First-principles data

Compound  Space group  Functional  Result
CH4LiN3  P2_1/c  HSE06  computed E_gap 5.82 eV
SrNiSb  P-6m2  r2SCAN+rVV10  ε_2^inter(3 eV) 3.1; ε_2^inter(5 eV) 5.7
Y3CuGa3  C2/m  r²SCAN  R at λ = 450 nm 39 %; R at λ = 550 nm 46 %; R at λ = 633 nm 52 %; R at λ = 650 nm 52 %
MgPd12Bi3  P4/mmm  r²SCAN  computed E_gap 0.00 eV